When AgBa2F12Ni3 (space group C2/m) is calculated with r2SCAN+U, the E_VBM − E_VBM(opposite spin) is 0.06 eV and the energy separation between the spin-up and spin-down conduction band minima is 3.72 eV.
When LiUI4Br2 (space group C2/m) is calculated with r2SCAN+rVV10 shifted to the HSE06 gap, the computed absorption threshold measured from the band-gap energy is 0.11 eV, the E_onset (direct absorption, α = 10/μm) is 2.42 eV, the direct-transition absorption coefficient α(589 nm) is 3.8 per μm and the ideal solar cell efficiency η (thickness L = 0.5 μm, direct absorption) is 20.7 %.
We ran r2SCAN+rVV10 shifted to the HSE06 gap on Cl6In2RbSc (space group R-3) and found that its n(E ⊥ c) at 589 nm is 1.93 and its real part of the refractive index for E ∥ c at 589 nm is 1.96.
When HfPtRh2 (space group P4/mmm) is calculated with DFT-r2SCAN, the optical reflectivity R at 450 nm is 58 %, the optical reflectivity R at 550 nm is 42 %, the optical reflectivity R at 633 nm is 48 % and the optical reflectivity R at 650 nm is 50 %.
When Mg2Pd3Si (space group R-3m) is calculated with DFT-r2SCAN, the mean atomic volume is 16.0 A^3/atom.
We ran DFT-r2SCAN on HfMoNbZn (space group P4mm) and found that its plasma energy ħω_p is 4.16 eV, its rms Fermi velocity ⟨v_F²⟩^(1/2) is 3.83 ×10⁵ m/s, its product of resistivity and mean free path is 12.2 ×10⁻¹⁶ Ω m², its minimum plasma frequency is 3.94 eV, its maximum plasma energy ħω_p is 4.27 eV and its resistivity scaling figure of merit ρλ for the best axis is 11.3 ×10⁻¹⁶ Ω m².
We ran DFT-r2SCAN on Be2F5Na (space group C2) and found that its effective mass of electrons at an angle of 2° to the crystallographic a axis is 0.66 m₀, its electron effective mass at 2° from the normal to the ab plane is 0.68 m₀ and its electron m* (∥ b) is 0.69 m₀.
We ran DFT-r2SCAN on CaF8In2 (space group C2/m) and found that its mean atoms-in-molecules (AIM) charge on Ca is 1.75 e, its mean atoms-in-molecules (AIM) charge on In is 2.23 e and its mean atoms-in-molecules (AIM) charge on F is -0.78 e.